At the r²SCAN level, RuCuP (space group F-43m) (same cell size and shape as RuPdP) shows an average nearest-neighbor distance of 2.407 Å and an average nearest-neighbor distance at the 4-coordinate Cu site of 2.407 Å.
At the r²SCAN level, BaPdLiGa (space group R3m) (on the lattice of BaPdCuGa) shows an average nearest-neighbor distance of 2.693 Å and an average nearest-neighbor distance at the 6-coordinate Li site of 2.623 Å.
According to r²SCAN, delafossite AgAlO2 (space group R-3m) (+4.5% shear strain between [0001] and [11-20]) has an average nearest-neighbor distance of 1.965 Å, a minimum first-shell distance around Al of 1.916 Å and a longest Al bond length in the first coordination shell of 1.919 Å.
At the r²SCAN level, MgY2Cu (space group P4/mmm) (same cell size and shape as MgY2Ag) shows an average nearest-neighbor distance of 3.158 Å and an average nearest-neighbor distance at the 8-coordinate Cu site of 3.092 Å.
At the r²SCAN level, A15 V3Ir (space group Pm-3n) ([001] axis strained by +3%, remaining dimensions unchanged) shows an average nearest-neighbor distance of 2.461 Å, a minimum first-shell distance around Ir of 2.661 Å and a longest Ir bond length in the first coordination shell of 2.720 Å.
According to r²SCAN, CsYBiH (space group P3m1) (same cell size and shape as CsInBiH) has an average nearest-neighbor distance of 2.496 Å and a mean first-shell distance ⟨R⟩ for the Y site of 2.048 Å.
According to r²SCAN, LiRh2Al (space group Fm-3m) (same cell size and shape as MnRh2Al) has an average nearest-neighbor distance of 2.602 Å and an average nearest-neighbor distance at the 8-coordinate Li site of 2.602 Å.
At the r²SCAN level, GeTiO4 (space group Pmc21) shows an average nearest-neighbor distance of 1.809 Å, a lattice constant a of 3.656 Å, a unit cell dimension b of 8.520 Å and an average nearest-neighbor distance at the 5-coordinate Ge site of 1.842 Å.
At the r²SCAN level, Nb2MoZn (space group P4/mmm) ([110] axis strained by -2.25%, remaining dimensions unchanged) shows an average nearest-neighbor distance of 2.728 Å, a minimum first-shell distance around Mo of 2.724 Å and a longest Mo bond length in the first coordination shell of 3.245 Å.
At the r²SCAN level, TaHfMo4 (space group P-3m1) (same cell size and shape as TaNbMo4) shows an average nearest-neighbor distance of 2.748 Å and an average nearest-neighbor distance at the 8-coordinate Hf site of 2.783 Å.
According to r²SCAN, BaCuPF (space group P4/nmm) (same cell size and shape as BaMnPF) has an average nearest-neighbor distance of 2.552 Å and an average nearest-neighbor distance at the 4-coordinate Cu site of 2.410 Å.
At the GGA-PBEsol level, BaAu2 (space group P6/mmm) (same cell size and shape as BaCu2) shows an average nearest-neighbor distance of 2.760 Å and an average nearest-neighbor distance at the 3-coordinate Au site of 2.484 Å.
At the r²SCAN level, Rb2HfBrI5 (space group I4mm) (same cell size and shape as Cs2HfBrI5) shows an average nearest-neighbor distance of 3.079 Å and an average nearest-neighbor distance at the 12-coordinate Rb site of 4.139 Å.
At the r²SCAN level, LaY2LuO6 (space group P3m1) ((0001) biaxial strain, ε_∥ = -1.5%, ε_⊥ = 0) shows an average nearest-neighbor distance of 2.272 Å, a minimum first-shell distance around O of 2.183 Å and a longest O bond length in the first coordination shell of 3.178 Å.
According to HSE, zinc sulphide (ZnS) (space group P3m1) ((10-10) biaxial strain, ε_∥ = +2%, ε_⊥ = 0) has an average nearest-neighbor distance of 2.372 Å, a minimum first-shell distance around Zn of 2.371 Å and a longest Zn bond length in the first coordination shell of 2.391 Å.
According to r²SCAN, TiAl5 (space group C2/m) (on the lattice of NiAl5) has an average nearest-neighbor distance of 2.722 Å and an average nearest-neighbor distance at the 12-coordinate Ti site of 2.733 Å.